First-principles data

r2SCAN+rVV10 run on monoclinic CsHgI3 (space group C2/m) finished: Cs-site Vzz = 4.14 ×10²¹ V/m², EFG asymmetry parameter η at the Cs site = 0.55, absolute value of eQV_zz/h at the cesium nucleus = 0.343 MHz, maximum cesium nuclear quadrupole resonance (NQR) frequency = 0.071 MHz
r2SCAN run on orthorhombic Sc3Co2Ga9 (space group Immm) finished: Co-site Vzz = 1.74 ×10²¹ V/m², EFG asymmetry parameter η at the Co site = 0.15, absolute value of eQV_zz/h at the cobalt nucleus = 17.6 MHz, maximum cobalt nuclear quadrupole resonance (NQR) frequency = 3.77 MHz
r2SCAN run on rhombohedral LaCe2Cu2Al7 (space group R-3m) finished: La-site Vzz = 8.37 ×10²¹ V/m², EFG asymmetry parameter η at the La site = 0.01, absolute value of eQV_zz/h at the lanthanum nucleus = 41.7 MHz, maximum lanthanum nuclear quadrupole resonance (NQR) frequency = 8.93 MHz, Cu-site Vzz = -0.88 ×10²¹ V/m², EFG asymmetry parameter η at the Cu site = 0.06
r2SCAN run on trigonal SrMgPd2Si2 (space group P-3m1) finished: Si-site Vzz = 2.09 ×10²¹ V/m², EFG asymmetry parameter η at the Si site = 0.00
r2SCAN run on tetragonal SrCa14La (space group P4/mmm) finished: Sr-site Vzz = -1.02 ×10²¹ V/m², EFG asymmetry parameter η at the Sr site = 0.30, absolute value of eQV_zz/h at the strontium nucleus = 7.53 MHz, maximum strontium nuclear quadrupole resonance (NQR) frequency = 1.25 MHz, La-site Vzz = -0.66 ×10²¹ V/m², EFG asymmetry parameter η at the La site = 0.34
r2SCAN run on monoclinic WIr2Pt4 (space group C2/m) finished: W-site Vzz = 7.15 ×10²¹ V/m², EFG asymmetry parameter η at the W site = 0.30
r2SCAN+rVV10 run on trigonal PtTeS (space group P3m1) finished: Te-site Vzz = -10.6 ×10²¹ V/m², EFG asymmetry parameter η at the Te site = 0.00, S-site Vzz = -2.33 ×10²¹ V/m², EFG asymmetry parameter η at the S site = 0.00, absolute value of eQV_zz/h at the sulfur nucleus = 3.91 MHz, maximum sulfur nuclear quadrupole resonance (NQR) frequency = 1.95 MHz
r2SCAN run on tetragonal Y2Rh5Zn2Sb (space group P4/mbm) finished: Sb-site Vzz = 5.79 ×10²¹ V/m², EFG asymmetry parameter η at the Sb site = 0.00, absolute value of eQV_zz/h at the antimony nucleus = 76.1 MHz, maximum antimony nuclear quadrupole resonance (NQR) frequency = 22.8 MHz